First-principles data

According to r²SCAN+rVV10, an unsupported 6-cation-layer HfO₂ (1̄11) slab cleaved from the monoclinic P21/c phase (unpassivated, 44 Å² cell containing 2 Sm_Hf and 1 oxygen vacancy, dopants in the first cation layer at the surface) (remark: this method missed its lab check) has a segregation energy from the film's middle (negative if favorable) of -1.403 eV per Sm.